{"formula": "magnesium tin bromide (Mg₂SnBr₆)", "case": "ultrathin sheet", "xc": "GGA-PBEsol", "calculated largest gap near E_F [eV]": 2.896, "calculated highest occupied to lowest unoccupied eigenvalue gap [eV]": 2.896}